First-principles data

r²SCAN+rVV10 run on F-43m BN(110) on P-4m2 CdZnTe2(100) [zincblende (110)] finished: work of separation = 0.281 J/m², shortest distance across = 2.65 Å, interface dipole = 0.396 eV
r²SCAN+rVV10 with HSE06 band edges run on P-4m2 InGaAs2(100) [zincblende (110)]/F-43m cadmium selenide (110) stack finished: valence offset (film less substrate) = 0.885 eV, conduction offset (film less substrate) = 0.0533 eV
r²SCAN+rVV10 run on Aea2 Si2CN4(100)/F-43m gallium antimonide (110) finished: work of separation = 0.766 J/m², shortest distance across = 1.95 Å, interface dipole = 0.965 eV
r²SCAN+rVV10 run on C2/m Nb2Se(100)/Pnma lanthanum indate (100) (remark: this method failed a lab check: work of separation) finished: work of separation = 1.54 J/m²